copper ruthenium oxide (Cu$_{3}$Ru$_{4}$O$_{12}$) in Im$\bar{3}$ by r²SCAN -> modulus of rigidity (G) 109 GPa, Young modulus 284 GPa
RbScO(CN$_{2}$) in P4/nmm, (001)-oriented surface by r2SCAN+rVV10 -> IP 4.72 eV
AgAl$_{9}$P$_{4}$Se$_{8}$ in C2 by r²SCAN -> total magnetic moment per atom 0.00 μB/atom
ordered RuGe$_{0.125}$Si$_{0.875}$ in Pm$\bar{3}$m by r²SCAN -> ΔE$_{f}$ -0.59 eV atom⁻¹
stishovite (SiO2) in P42/mnm by DD-r2SCANH -> lowest direct band-to-band transition energy minus band gap in DD-r2SCANH 0.00 eV
Ir2Ga2Al in I4/mmm by r²SCAN -> atomic volume 14.1 A^3/atom
Th2Ge2SiTe in Ama2 by r²SCAN -> ΔE$_{f}$ -0.86 eV atom⁻¹
bismuth copper sulfide (BiCuS$_{2}$) in P3m1 by r²SCAN -> ΔE$_{f}$ -0.34 eV atom⁻¹; vs experiment: BiCuS2 (Pnma): formation enthalpy -138.2 kJ/mol, or -0.3581 eV/atom (298 K, EMF)
barium scandium aluminum oxide (Ba$_{2}$Sc$_{5}$Al$_{3}$O$_{2}$) in I4/mmm by PBEsol -> total magnetic moment per atom 0.00 μB/atom
ordered Hf$_{0.25}$Ti$_{0.75}$N (10$\bar{1}$2) surface in P6$_{3}$/mmc by r²SCAN -> electron work function 3.40 eV
lutetium tungstate (Lu$_{2}$W$_{3}$O$_{12}$) in R$\bar{3}$c, (01$\bar{1}$2)-oriented surface by r²SCAN -> specific surface energy 0.42 J/m2
Zn$_{4}$(NH$_{2}$)$_{2}$ClF$_{5}$ in Pm by r²SCAN -> crystal density 3.47 g/cc, energy relative to the most stable decomposition products 35 meV per atom, E$_{coh}$ per atom 3.41 eV atom⁻¹
samarium(III) bromide (SmBr$_{3}$) in Cmcm by r2SCAN+rVV10 -> crystal density 5.56 g/cc, energy relative to the most stable decomposition products -235 meV per atom; vs experiment: density 5.4 g/cm³ (rhombic)
arsenopyrite-type FeAsSe by r²SCAN -> atomic volume 15.7 A^3/atom
sodium chromium tin oxide (NaCrSnO$_{4}$) in Pmc2$_{1}$ by r²SCAN -> total magnetic moment per atom 0.00 μB/atom
PtGe2Te2I2Cl2 in P-3m1 by rev-vdW-DF2 -> crystal density 5.80 g/cc, energy relative to the most stable decomposition products 39 meV per atom
intermetallic TiZnGa$_{2}$ in Pmma, H in an interstitial position ($\mathrm{H_{i}}$) by r²SCAN -> binding energy for single-H insertion -0.92 eV, relaxation volume of one H interstitial 3.5 Å³, change in the cell's net magnetic moment due to a single hydrogen interstitial 0.00 μ_B
Ba$_{4}$Al$_{6}$O$_{12}$(O$_{2}$) in Cmc2$_{1}$ by HSE06 -> theoretical energy band gap 3.19 eV
AlGe$_{2}$Se in P$\bar{3}$m1 by G0W0 from r2SCAN (with r2SCAN's spin-orbit coupling added) -> theoretical lowest direct energy gap at the G0W0 level including spin–orbit interaction 1.27 eV, theoretical G0W0+SOC direct–fundamental gap difference 0.20 eV
Na3CuF6 in R-3 by r2SCAN+U (remark: the magnetic order is undecided) -> total magnetic moment per atom 0.10 μB/atom
Ti(SO$_{4}$)(OH)$_{2}$ in P2$_{1}$/c by r²SCAN -> electron self-trapping energy 0.98 eV, electron polaron level below the CBM 2.09 eV, depth of the small electron polaron state localised on titanium 2.09 eV
intermetallic ScSn$_{2}$ in P6$_{2}$22 by r²SCAN -> B$_{0}$ 72 GPa
YbNi2As2 in P4/nmm by r²SCAN -> B$_{0}$ 121 GPa
CdGe$_{11}$Se$_{12}$ in Pmc2$_{1}$ by r2SCAN+rVV10 -> ΔE$_{f}$ -0.26 eV atom⁻¹